Calculated properties

Formula  Case  Method  Remark  log10 of the complex formation constant at 25 °C
[Ba(H$_2$O)$_9$]²⁺ + C$_3$H$_2$O$_4$²⁻ = [Ba(C$_3$H$_2$O$_4$)(H$_2$O)$_8$] + H$_2$O (aqueous)  ligand, in any protonation state: malonate  LC-ωPBE-D3(BJ)/SMD//B3LYP-D4 with no outer waters  the same calculation in ωB97M-V/SMD missed its lab check; the method's mean absolute error on like measurements is 10.4 log units  3.4